{"formula": "C vacancy near the interface of SiO2 on 4H-SiC(11-20)", "case": "in 4H-SiC, 2.2 Å from interface 2, site coordinated by 4 Si", "xc": "HSE", "remark": "one site in one model; the defect moves or rebonds away from this site", "net spin polarization N↑ − N↓ in charge state +1 [μ_B]": 1, "shortest distance between Si atoms on opposite sides of the vacancy, charge state +1 [Å]": 3.10, "largest Hirshfeld atomic magnetic moment, on C, in charge state +1 [μ_B]": 0.59}
{"formula": "missing O atom with 2 H atoms added, near the boundary of amorphous Al₂O₃ on amorphous InGa₃Zn₂O₈", "case": "at a depth of 2.6 Å in amorphous InGa₃Zn₂O₈ from interface 1", "xc": "HSE", "remark": "one site in one model; the passivant doesn't stay bonded at the defect; its depth differs with its charge", "net spin polarization N↑ − N↓ in charge state +3 [μ_B]": 1, "largest Hirshfeld atomic magnetic moment, on Zn, in charge state +3 [μ_B]": 0.21}
{"formula": "near-interfacial V_Si center in a SiO₂-on-Si(110) stack", "case": "8.6 Å into Si from interface 1, 4-fold Si-coordinated site", "xc": "HSE", "remark": "one site in one model", "net spin polarization N↑ − N↓ in charge state -2 [μ_B]": 0.00, "shortest distance between Si atoms on opposite sides of the vacancy, charge state -2 [Å]": 2.59}
{"formula": "H-decorated O vacancy near the interface of amorphous SiO₂ on amorphous InGaZnO₄", "case": "at a depth of 1.6 Å in amorphous SiO₂ from interface 1", "xc": "HSE", "remark": "one site in one model; the passivant doesn't stay bonded at the defect", "net spin polarization N↑ − N↓ in charge state +3 [μ_B]": 0.00, "distance from the H atom to its nearest bonded neighbor, O, in the +3 charge state [Å]": 0.967, "IAO partial charge on H (charge state +3) [e]": 0.45}
{"formula": "Sb substituting for Se in free-standing monolayer 2H-WSe₂", "xc": "HSE", "remark": "the spin is unsure; such sites, shapes and spins missed their lab check", "net magnetic moment from spin at q = +1 [μ_B]": 2}
{"formula": "substitutional As on the S site in freestanding GaS monolayer", "xc": "HSE", "remark": "such sites, shapes and spins missed their lab check", "net magnetic moment from spin at q = +1 [μ_B]": 0.0, "distance from As to the nearest Ga atom, charge state q = +1 [Å]": 2.38, "q_Bader(As), charge state +1 [e]": -0.48, "net magnetic moment from spin at q = 0 [μ_B]": 1, "distance from As to the nearest Ga atom, charge state q = 0 [Å]": 2.40, "q_Bader(As), charge state 0 [e]": -0.57}
{"formula": "a Si dangling bond (backed by one Ge, one O and one Si) with added SH near the interface of HfO2/SiO2 on Si0.75Ge0.25(001) strained to Si", "case": "0.6 Å into the Si0.75Ge0.25 from interface 1, the upper (001) face of Si0.75Ge0.25 against SiO2", "xc": "HSE", "remark": "one site in one model", "net spin polarization N↑ − N↓ in charge state 0 [μ_B]": 0.00}
{"formula": "hydrogen interstitial near the heterointerface of an amorphous HfO₂ film on amorphous SiO₂", "case": "host a-HfO₂, depth from interface 2: 5.5 Å, bonded neighbors: 1 O at q = +2, 3 Hf at q = -1", "xc": "HSE", "remark": "one site in one model", "net spin polarization N↑ − N↓ in charge state +1 [μ_B]": 0.00, "distance from the H atom to its nearest bonded neighbor, O, in the +1 charge state [Å]": 0.991, "IAO partial charge on H (charge state +1) [e]": 0.37}
{"formula": "Si dangling bond with two Si and one O back bonds near the interface of Si(001) with an Al₂O₃/SiO₂ stack", "case": "0.5 Å from the bottom SiO₂/Si(001) interface (interface 4), on the Si side", "xc": "HSE", "remark": "one site in one model", "net spin polarization N↑ − N↓ in charge state -1 [μ_B]": 0.00, "distance from the Si atom to its nearest bonded neighbor, O, in the -1 charge state [Å]": 1.706, "IAO partial charge on Si (charge state -1) [e]": 0.22}
{"formula": "single N-for-S substitution in a freestanding 2H-MoS₂ monolayer strained in plane to εxx = εyy = +4%", "xc": "HSE", "remark": "such sites, shapes and spins missed their lab check", "net magnetic moment from spin at q = -1 [μ_B]": 0.0, "distance from N to the nearest Mo atom, charge state q = -1 [Å]": 2.02, "q_Bader(N), charge state -1 [e]": -1.18}
{"formula": "S substituting for Te in free-standing monolayer 2H-MoTe₂", "xc": "HSE", "remark": "such sites, shapes and spins missed their lab check", "net magnetic moment from spin at q = 0 [μ_B]": 0.0, "distance from S to the nearest Mo atom, charge state q = 0 [Å]": 2.39, "q_Bader(S), charge state 0 [e]": -0.81}
{"formula": "an O vacancy with added 2 H near the interface of amorphous Al2O3 on amorphous InGaZnO4", "case": "2.0 Å into the amorphous Al2O3 from interface 1", "xc": "HSE", "remark": "one site in one model", "net spin polarization N↑ − N↓ in charge state +2 [μ_B]": 0.00}
{"formula": "Co substituting for Se in free-standing monolayer 2H-MoSe₂", "xc": "HSE", "remark": "the spin is unsure; may be a broken-symmetry spin state; such sites, shapes and spins missed their lab check", "net magnetic moment from spin at q = -1 [μ_B]": 2}
{"formula": "N_O-H complex near the amorphous Al₂O₃/bixbyite In₂O₃(001) interface", "case": "in bixbyite In₂O₃, 0.1 Å from interface 1", "xc": "HSE", "remark": "one site in one model", "net spin polarization N↑ − N↓ in charge state 0 [μ_B]": 0.00}
{"formula": "a Ga dangling bond (backed by three N) with Si in place of the Ga near the interface of Al2SiO5 on GaN(0001)", "case": "0.8 Å into the GaN from interface 1, the Ga face, (0001), of GaN against Al2SiO5", "xc": "HSE", "remark": "one site in one model", "net spin polarization N↑ − N↓ in charge state 0 [μ_B]": 0.00, "distance from the Si atom to its nearest bonded neighbor, N, in the 0 charge state [Å]": 1.892, "IAO partial charge on Si (charge state 0) [e]": 0.73}
{"formula": "F_Se point defect in 1L Janus WSSe (2H), free-standing", "xc": "HSE", "remark": "such sites, shapes and spins missed their lab check", "net magnetic moment from spin at q = +1 [μ_B]": 0.0, "distance from F to the nearest W atom, charge state q = +1 [Å]": 2.20, "q_Bader(F), charge state +1 [e]": -0.74, "net magnetic moment from spin at q = 0 [μ_B]": 1, "distance from F to the nearest W atom, charge state q = 0 [Å]": 2.13, "q_Bader(F), charge state 0 [e]": -0.76}
{"formula": "Ni adsorbed on free-standing single-layer GaSe", "xc": "HSE", "remark": "the same atoms are lower as another defect; such sites, shapes and spins missed their lab check", "net magnetic moment from spin at q = +1 [μ_B]": 1, "distance from Ni to the nearest Se atom, charge state q = +1 [Å]": 2.45, "Ni atom height h relative to the outer atomic plane of the sheet at charge +1 [Å]": 1.11, "q_Bader(Ni), charge state +1 [e]": 0.49, "net magnetic moment from spin at q = 0 [μ_B]": 0.0, "distance from Ni to the nearest Ga atom, charge state q = 0 [Å]": 2.13}
{"formula": "Na on Sn's site in free-standing monolayer 1T-SnS2", "xc": "HSE", "remark": "the same atoms are lower as another defect; such sites, shapes and spins missed their lab check", "net magnetic moment from spin at q = 0 [μ_B]": 1, "distance from Na to the nearest S atom, charge state q = 0 [Å]": 2.66, "q_Bader(Na), charge state 0 [e]": 0.84, "net magnetic moment from spin at q = -1 [μ_B]": 0.0, "distance from Na to the nearest S atom, charge state q = -1 [Å]": 2.71, "q_Bader(Na), charge state -1 [e]": 0.84}
{"formula": "one Kr atom on free-standing monolayer h-BN with a ten-atom hole (two fused rings) whose 8 rim atoms each carry one H", "case": "the relaxed defect's two sides differ, and one is called the upper, in its physisorption well on the upper side", "xc": "r2SCAN+rVV10", "net spin moment [μ_B]": 0.00}
{"formula": "missing nitrogen atom near the interface of Al₀.₅Ga₀.₅N coherently grown on GaN(0001)", "case": "6.2 Å into GaN from interface 2, N-face GaN (0001̄) / Al₀.₅Ga₀.₅N, 4-fold Ga coordination", "xc": "HSE", "remark": "one site in one model", "net spin polarization N↑ − N↓ in charge state +2 [μ_B]": 1, "shortest distance between Ga atoms on opposite sides of the vacancy, charge state +2 [Å]": 3.51, "largest Hirshfeld atomic magnetic moment, on Ga, in charge state +2 [μ_B]": 0.15}
{"formula": "N-decorated O vacancy near the interface of amorphous HfO₂ on amorphous In₃GaZn₂O₈", "case": "at a depth of 0.5 Å in amorphous In₃GaZn₂O₈ from interface 1", "xc": "HSE", "remark": "one site in one model", "net spin polarization N↑ − N↓ in charge state +3 [μ_B]": 2, "distance from the N atom to its nearest bonded neighbor, O, in the +3 charge state [Å]": 1.236, "IAO partial charge on N (charge state +3) [e]": -0.17, "largest Hirshfeld atomic magnetic moment, on N, in charge state +3 [μ_B]": 1.15}
{"formula": "isolated B atom on a suspended pristine bilayer of hexagonal SiO₂", "case": "at its deepest site", "xc": "r2SCAN+rVV10", "net spin moment [μ_B]": 1}
{"formula": "nitrogen vacancy (V_N) in the vicinity of the Si₄O₅N₂/Si(001) interface", "case": "z = 3.4 Å into a-Si₄O₅N₂ (z = 0 at interface 1), bonding neighbors: 3 Si", "xc": "HSE", "remark": "one site in one model; the defect moves or rebonds away from this site", "net spin polarization N↑ − N↓ in charge state +1 [μ_B]": 0.00, "shortest distance between Si atoms on opposite sides of the vacancy, charge state +1 [Å]": 2.56}
{"formula": "near-interface Al_In plus H in an a-Al₂O₃/a-In₃GaZn₂O₈ stack", "case": "at a depth of 2.3 Å in amorphous In₃GaZn₂O₈ from interface 1", "xc": "HSE", "remark": "one site in one model", "net spin polarization N↑ − N↓ in charge state +1 [μ_B]": 0.00}